Ba2PI [R-3m], (11-20) surface, 7.0 Å film
functional: r2SCAN+SOC
remark: doubtful: it includes the strain energy of another functional's geometry
E_surf: 0.60 J/m2

MnNi2Ga3 (110) [P4/mmm], 3.9 Å film
functional: PET-OMat-S (machine-learned potential)
E_surf: 1.19 J/m2

Y2CuGe6 [Amm2], (010) surface, 4.0 Å film
functional: DFT (PBEsol)
E_surf: 1.03 J/m2

Ti4Al3 (0001) [P6_3/m], 9.0 Å film
functional: SG4
remark: doubtful: it includes the strain energy of another functional's geometry
E_surf: 1.98 J/m2